Simulation summary

Crystal & Space group & Method & Remark & Enthalpy of formation [eV per atom] \\
\hline
Ta3NbW4 & Cmmm & DFT-LDA & doubtful: it includes the strain energy of another functional's geometry & -0.07 \\